Calculated properties

crystal	symmetry	functional	remark	energy of mixing from Cu2HgSiO4 and Cu2CdSiO4 in the Pmn21 structure [meV/atom]
monoclinic ordered Cu2Cd0.5Hg0.5SiO4	Pm	hybrid DFT (HSE06)	doubtful: it includes the strain energy of another functional's geometry	1.476